DFT results

According to PBE0, Ru₂Zr₂C₃ [C2/m, No. 12] has a mass per unit volume of 7.99 g cm⁻³ and a decomposition energy (negative if stable) of 167 meV per atom.
At the r²SCAN+rVV10 level, BaSrSc2Zn6 [R3m] shows a heat of formation of -0.33 eV/atom.
At the r2SCAN level, Ta₄Hf₂LuN₈ [P2/m, No. 10] shows a heat of formation of -1.55 eV/atom.
According to r2SCAN, Al₂CuNaSi [I4/mmm, No. 139] has a bulk modulus B_0 of 58 GPa.
According to r²SCAN+rVV10, the NaSiSe₂(100) surface [P2/m, No. 10] has a γ_surf of 0.30 J/m2.
According to r²SCANh, Sn₂Zn₂AsP₃ [C2, No. 5] has a net magnetic moment μ of 0.00 μ_B/atom.
At the r2SCAN level, CdCa₉O₁₀ [Cmmm, No. 65] shows a mass per unit volume of 3.84 g cm⁻³, a decomposition energy (negative if stable) of 1 meV per atom and a cohesive energy E_c of 5.44 eV/atom.
According to SCAN, LaBa₆O₇ [I4/mmm, No. 139] has a heat of formation of -2.82 eV/atom.
At the r²SCAN+rVV10 level, Pd₆Ge₂Te [P-62c, No. 190] shows a heat of formation of -0.43 eV/atom.
According to r2SCAN, Bi₂Pd₂RuZr₂ [I4/mmm, No. 139] has a mass per unit volume of 10.03 g cm⁻³, a decomposition energy (negative if stable) of 125 meV per atom, a cohesive energy E_c of 4.85 eV/atom and a density of states at the Fermi level of 0.45 per eV per atom.
According to r2SCAN, Ir₂Li₂B [P4/mbm, No. 127] has a net magnetic moment μ of 0.00 μ_B/atom.
At the HSE06 level, PCl₃ [Pnma, No. 62] shows a calculated E_gap of 4.94 eV.
According to HSE06, AgCuHgSnS4 [I-4] has a calculated minimum vertical gap between the valence and conduction bands of 0.75 eV and a bandgap calculated with spin–orbit coupling (SOC) of 0.72 eV.
At the r2SCAN level, Al₃Rh₅ [Cmmm, No. 65] shows a rigidity modulus of 94 GPa and an elastic modulus (E) of 247 GPa.
According to r2SCAN, HfZnMgO₄ [P4₁22, No. 91] has a net magnetic moment μ of 0.00 μ_B/atom.
According to RPBE, the Sn₅Cu₆Y₃(011) surface [Immm, No. 71] has a RPBE-calculated hydrogen adsorption energy ΔE_H* of -0.37 eV, a CO adsorption energy (RPBE) of -0.77 eV and a relative adsorption energy E_ad(H) − E_ad(CO) at the RPBE level of 0.40 eV.
At the r²SCAN+rVV10 level, HgGaS2Cl [Pnnm] shows a heat of formation of -0.74 eV/atom.
At the r²SCAN+U level, Ta₂Ti₂₂O₄₉ [Pmm2, No. 25] shows a mass per unit volume of 4.37 g cm⁻³ and a decomposition energy (negative if stable) of 38 meV per atom.
At the r²SCAN+U level, Al₂Ni₈O₁₁ [P-3m1, No. 164] shows a largest site-resolved magnetic moment of 1.68 μB, a magnetization of 0.00 T and an E(lowest non-FM order) − E(FM) of -95.1 meV per magnetic atom.
At the rev-vdW-DF2 level, BaSnF6 [R-3] shows a V/N of 14.8 Å3/atom.
At the r2SCAN level, the Hf₉Li₃N₁₁(0001) surface [P6₃mc, No. 186] shows a γ_surf of 0.45 J/m2.
According to r2SCAN, InAcLi₂Se₄ [Ama2, No. 40] has a high-frequency dielectric constant ε_∞ (r2SCAN) of 5.83.
According to r2SCAN, a neutral vacant Al site in AlCr₂C MAX phase has a total magnetic moment change ΔM upon vacancy formation of 0.83 μB.
At the r2SCAN level, Sn₇Pd₉Hf₈ [F-43m, No. 216] shows a net magnetic moment μ of 0.00 μ_B/atom.
At the r²SCAN+rVV10 level, AlInNaKF₆ [F-43m, No. 216] shows a bulk modulus B_0 of 57 GPa.
According to r2SCAN, PtLiSb₂ [P-3m1, No. 164] has a heat of formation of -0.58 eV/atom.
At the HSE06 level, SnGe2Si [R3] shows a V/N of 24.0 Å3/atom.
At the r2SCAN level, the TlTe₂(114) surface [I4/mcm, No. 140] shows a γ_surf of 0.17 J/m2.
At the r2SCAN level, Ni₁₆Zr₆Si₇ G-phase shows a heat of formation of -0.79 eV/atom.
According to r2SCAN, Zr₂₈CsSe₃₀ [Pmm2, No. 25] has a net magnetic moment μ of 0.00 μ_B/atom.
According to r²SCAN+rVV10, GaBeAgTe₃ [P2₁2₁2₁, No. 19] has a V/N of 28.4 Å3/atom.
At the r2SCAN level, Hf₆Sc₉RbCs₂N₁₈ [P-31m, No. 162] shows a heat of formation of -1.83 eV/atom.